We ran r2SCAN on HSE06 geometries on a pair made of Si replacing Al and Si replacing Al (Si_Al–Si_Al) in θ-Al2O3 (C2/m, No. 12) (charge +1, spin 1/2, on the Al site with 4 O at a mean 1.77 Å and the Al site with 4 O at a mean 1.77 Å, about Cs symmetry, nucleus: O with 3 Al at 1.75 to 1.86 Å, 3.1 Å from the atom with the most spin) (remark: this charge is never the stable one; in a test radical the isotropic part was over 25% off the all-electron value) and found that its isotropic ¹⁷O hyperfine coupling a is -24.0 MHz and its axial ¹⁷O hyperfine coupling b (A∥ = a + 2b) is -3.76 MHz.